| crystal | space group | method | calculated energy band gap [eV] |
|---|---|---|---|
| TiGe2N4 | R-3 | DFT (r2SCAN) | 2.34 |
| Rb3TaO4 | No. 8 | hybrid DFT (HSE06) | 5.05 |
| ZrP2S6 | P42/m | an optimally tuned hybrid with spin-orbit coupling | 3.00 |
| CdSn4Te5 | R-3m | HSE06 with spin-orbit coupling | 0.00 |